{"compound": "amorphous In-Zn oxide (In:Zn = 2:1)", "system": "O atom (bonded to 2 In and 2 Zn at 2.02 to 2.22 Å), defect-free, quenched sample 7", "method": "r2SCAN with semicore states", "remark": "such values missed their lab check; a learned potential made the glass", "electric quadrupole coupling constant C_Q of the O-17 nucleus [MHz]": 2.46}
{"compound": "regular Si-Si bond with added 2 F near the interface of SiO2 on relaxed Si0.25Ge0.75(001)", "system": "Si₀.₂₅Ge₀.₇₅ side of interface 2, d = 0.7 Å", "method": "HISS", "remark": "one site in one model; one charge is only metastable; the same calculation in HSE06 missed its lab check", "energy of the +2/0 transition level relative to the valence-band edge of Si₀.₂₅Ge₀.₇₅ [eV]": -0.76}
{"compound": "polar orthorhombic (Pca21) HfO2 with Gd on 6.25% of the cation sites and compensating vacancies on 1.56% of the O sites", "system": "(111) film at 0% biaxial strain, one quasi-random Hf30Gd2O63 cell, uniform polarization reversal through the tetragonal structure", "method": "DFT (r2SCAN)", "remark": "not checked against measurements; the tetragonal structure is distorted", "energy barrier to polarisation reversal, ΔE_b [meV per formula unit]": 58.1, "E_reversed − E_initial (dopants fixed in place) [meV per formula unit]": 23.3, "spontaneous polarization P_s (half the switched charge along c) [μC cm⁻²]": 47.3}
{"compound": "Ga dangling bond back-bonded to three N atoms near the interface of SiO₂ on the polar faces of GaN", "system": "0.7 Å into the GaN from interface 1, the Ga face, (0001), of GaN against SiO2, total charge 0, reaction: among the atoms of Ga-H + NH3, a step that breaks Ga-H and N-H and forms Ga-N and H-H", "method": "r2SCAN+rVV10", "remark": "one path at one site in one model; not checked against measurements", "energy of the reaction's starting structure, taking the isolated uncharged passivated site plus NH₃ in vacuum as zero [eV]": -1.84, "E_FS relative to isolated neutral passivated site + NH₃(g) [eV]": -0.63}
{"compound": "Si₂N₂O", "space_group": "Cmc2₁, #36", "system": "Mo interstitial migration, path: the lowest for long-range travel along one line, charge +2", "method": "DFT (r2SCAN)", "remark": "a rival form or path lies close; not checked against measurements", "migration volume (positive if pressure raises the barrier) [Å3]": -0.5}
{"compound": "a-InGaZnO (In:Ga:Zn = 1:1:4) with one O atom replaced by F", "system": "O site originally coordinated by Ga (1.82 Å) and two Zn (1.90 and 1.94 Å)", "method": "HISS", "remark": "a learned potential made the glass; not checked against measurements; one site in one model; one of its charges may have a lower form", "(+/−) transition level below the conduction band [eV]": -0.15}
{"compound": "cleavage of one H atom from adsorbed Si₃H₈ to form SiH₃SiHSiH₃* and H* on the Sc/Si termination of ScSi(010) (axes chosen so that c < a < b)", "method": "RPBE//rev-vdW-DF2", "remark": "it probably has a faster way to split", "transition-state energy relative to the adsorbed reactant [eV]": 0.16, "E_TS relative to the gas-phase reactant [eV]": -0.79}
{"compound": "the gas-phase dissociative ionization e⁻ + Co(NH2)(iPr-amd) → Co(NH2)⁺ + iPr-amd + 2 e⁻", "system": "iPr-amd: N,N'-diisopropylacetamidinato", "method": "ωB97M-V//ωB97X-D3(BJ)", "remark": "not checked against measurements", "thermodynamic threshold (T = 0 K) [eV]": 11.25}
{"compound": "TiCl₄* + SiCl₃* → TiCl₃* + SiCl₄* on Ti₅Si₃(0001) (Si/Ti termination)", "method": "rev-vdW-DF2", "remark": "this method puts whole depositions too far uphill; the program warned about an electronic state", "reaction energy relative to isolated adsorbed species, without coadsorbate interactions [eV]": 0.17}
{"compound": "clean monoclinic ZrO₂(001)", "system": "ordered monolayer of C6H6O (R-OH → RO* + H*, R = phenyl, H* on a surface anion)", "method": "r2SCAN+rVV10 on rev-vdW-DF2 geometries", "remark": "not checked against measurements; the surface may rebuild to a lower form; a small difference, which magnifies errors", "reaction energy per additional molecule as coverage goes from 2.48 to 3.73 nm⁻² (negative if favourable) [eV]": -2.2}
{"compound": "non-crystalline GeS₂", "system": "one Ne atom", "method": "rev-vdW-DF2 on r2SCAN+rVV10 geometries", "remark": "not checked against measurements; a learned potential made the glass; in some cells a lower site may be missing", "E_sol (most stable site, vs. free gas, < 0 if bound, median of 5 cells) [eV]": -0.08}
{"compound": "BN", "space_group": "F-43m", "system": "C on B's site next to interstitial H, charge +1, spin 1/2, about C3v symmetry, nucleus: N with 4 B at 1.53 to 1.57 Å, 3.69 Å from the atom with the most spin, mean of 3 alike", "method": "hybrid DFT (HSE06)", "smallest-magnitude principal value of the ¹⁴N hyperfine tensor [MHz]": 2.83, "¹⁴N A-tensor eigenvalue of intermediate magnitude [MHz]": 2.85, "largest-magnitude principal value of the ¹⁴N hyperfine tensor [MHz]": 4.28, "part of the ¹⁴N hyperfine constant a_iso due to core-electron spin polarization [MHz]": -0.34}
{"compound": "Ge", "system": "defect pair of the vacancy and a H interstitial defect (V_Ge–Hᵢ), minimum-energy configuration at every charge state", "method": "DFT (r2SCAN)", "remark": "the spin is unsure", "V_rel (q = -1, E_F = VBM) [Å3]": -9.3, "relaxation volume ΔV_rel of the -1 charge state, Fermi energy at the conduction band edge [Å3]": -16.8, "formation energy shift per percent of tensile biaxial (001) strain, q = -1, at E_F = E_V [meV/%]": 54, "dE_f/dε for uniaxial stress ∥ [110] (ε > 0 in tension, q = -1, E_F = E_VBM, min. over orientations) [meV/%]": 0, "strain coefficient of the formation energy (tension positive) for uniaxial loading along [110] with free lateral relaxation, most positive over orientations, charge -1, Fermi level at E_V [meV/%]": 53}
{"compound": "amorphous 5:1:6 indium-gallium-zinc oxide", "system": "O atom (bonded to 3 In and 1 Zn; 2.64 Å from the defect) at interstitial H (charge +1; as a hydroxyl; nearest metals In at 2.6 Å, Zn at 2.7 Å, In at 2.8 Å, In at 2.8 Å and Ga at 2.9 Å)", "method": "HSE06 on r2SCAN geometries", "remark": "such values missed their lab check; a learned potential made the glass", "electric quadrupole coupling constant C_Q of the O-17 nucleus [MHz]": -3.63}
{"compound": "the gas-phase ligand exchange Pt(CH2CHCH2)2 + BH3 → PtH(CH2CHCH2) + BH2CH2CHCH2", "method": "ωB97X-D3(BJ)", "length of the reacting Pt–C bond in the first reactant [Å]": 2.11, "MBO(Pt–C) for the reacting bond in the first reactant": 1.77, "Pt Hirshfeld charge (first reactant) [e]": 0.27, "length of the reacting B–H bond in the second reactant [Å]": 1.20, "Mayer's bond order for the reacting boron-hydrogen bond in the second-listed reactant": 0.98, "net atomic charge of B in the second reactant from Hirshfeld analysis [e]": 0.18}
{"compound": "amorphous In-Ga-Zn oxide (In:Ga:Zn = 3:2:1)", "system": "Ga atom (bonded to 5 O; 3.58 Å from the defect) at interstitial H (charge -1; as H on metal; nearest metals In at 1.8 Å, Ga at 2.0 Å, Zn at 2.0 Å, Ga at 2.8 Å and Ga at 3.1 Å)", "method": "HSE06 on r2SCAN geometries", "remark": "such values missed their lab check; a learned potential made the glass; usually not the lowest form at this charge", "NQCC C_Q for Ga-71 [MHz]": 22.6}
{"compound": "the reaction SiH2Cl2* → SiHCl2* + H* on Si-terminated NbSi2(10-12) precovered with 16.3 F per nm²", "system": "1.53 nm² cell", "method": "optB88-vdW//rev-vdW-DF2", "remark": "the same calculation in rev-vdW-DF2 missed its lab check on clean surfaces' barriers; the surface itself rearranges; the layer rearranges into a lower form than its reference; it may split as it lands; the layer has a lower arrangement that the search missed; counts from the reactant's rearranged layer; may include a further rebuilding of the surface; no saddle, and the path may rise further", "proposed-path barrier height above the adsorbed initial state [eV]": 1.33}
{"compound": "amorphous gallium zinc oxide with an atomic Ga:Zn ratio of 1:5", "system": "Zn atom (bonded to 4 O at 1.95 to 2.05 Å), no defects, quench #6", "method": "r2SCAN with semicore states", "remark": "such values missed their lab check; a learned potential made the glass", "zinc-67 quadrupolar coupling C_Q [MHz]": -19.5}
{"compound": "Mo", "space_group": "Im-3m, #229", "system": "copper atoms randomly occupying molybdenum lattice sites, c = 12.0/100 per lattice site", "method": "DFT (PBEsol)", "atomic RMSD from ideal lattice sites [Å]": 0.06, "ε₁,max over all cells, relative to the perfect crystal at equal volume, ±2 points [%]": 0.4}
{"compound": "α-cristobalite SiO2(101) with 4.9 single silanols per nm²", "system": "reaction O-Ni(C5H5)* + N2H4 → O-Ni(NHNH2)* + CpH (co-reactant's ligand exchange; following O-H* + NiCp2 → O-Ni(C5H5)* + CpH; the grafted Ni is bonded to one O of the surface), 1.63 nm² cell", "method": "transition-state theory on RPBE//r2SCAN+rVV10", "remark": "r2SCAN+rVV10 missed its lab check on barriers", "log rate (base 10, s⁻¹ per free site) with the gas at 1 Torr as the initial state, at 200 °C": -13.9, "log rate (base 10, s⁻¹ per free site) with the gas at 1 Torr as the initial state, at 300 °C": -11.4, "log rate (base 10, s⁻¹ per free site) with the gas at 1 Torr as the initial state, at 400 °C": -9.6, "log10 of the rate constant in s⁻¹ from the adsorbed state at 100 °C": -9.4, "log10 of the rate constant in s⁻¹ from the adsorbed state at 200 °C": -4.8, "log10 of the rate constant in s⁻¹ from the adsorbed state at 300 °C": -1.8}
{"compound": "MgZnSe2", "space_group": "P-4m2", "system": "As on Zn's site, an ordered alloy", "method": "DD-RSH-CAM", "remark": "a charge may not be stable", "(3+/2+) triple donor level above the valence band [eV]": 0.28, "(3+/2+) triple donor level below the conduction band [eV]": 3.47, "(−/2−) double acceptor level above the valence band [eV]": 3.73, "(−/2−) double acceptor level below the conduction band [eV]": 0.02}
{"compound": "α-In₂Se₃-type GaInSSe₂ monolayer, atomic planes Se/Ga/S/In/Se from bottom to top", "system": "relaxed from polar initial positions, fourfold metal on the lower side, sixfold on the upper", "method": "DFT (PBEsol)", "remark": "not checked against measurements", "lattice constant [Å]": 3.871, "out-of-plane distance Δz between the two surface atomic planes [Å]": 6.28, "central-anion displacement above the metal mid-height [Å]": 0.301, "vertical 2D polarization (up is positive) [pC/m]": -12.45, "voltage of the top-side vacuum with respect to the bottom-side vacuum [V]": -1.406}
{"compound": "(111) surface of diamond covered with hydrogen except at the reaction site", "system": "reaction NH3(g) → NH2* + H* (dissociative adsorption) at two neighbouring top atoms (bare C and bare C), in-plane supercell area 0.88 nm²", "method": "r2SCAN+rVV10", "remark": "its electronic state is in doubt", "ZPE correction to the activation barrier, relative to the adsorbed state [eV]": -0.14}
{"compound": "chlorine substituting for oxygen in amorphous indium gallium oxide with In:Ga = 1:5", "system": "mean over sites, Fermi level at the conduction band minimum, against ½Cl₂ and ½O₂", "method": "hybrid DFT (HSE06)", "remark": "a learned potential made the glass; not checked against measurements; some of its traps are shallow in r2SCAN, and may ionise in a larger cell", "E_f (q = -1) [eV]": 3.52}